| crystal | space group | case | functional | remark | highest optical phonon frequency at Γ [cm^-1] |
|---|---|---|---|---|---|
| antiperovskite Mg3NBi | - | at 10 GPa | PBEsol | without LO-TO splitting | 520 |
| PtAu5 | No. 65 | - | PBEsol | without LO-TO splitting | 160 |